yttrium gallium aluminum nitride YGa2Al3N6 [P3m1]
functional: PET-OMat-S (machine-learned potential)
remark: doubtful: the cell is unstable against strain in DFT
G_H: 38.91 GPa
VRH Young's modulus: 107.8 GPa
C11: 289.5 GPa
C12: 93.25 GPa
C13: 82.14 GPa
C33: 321.6 GPa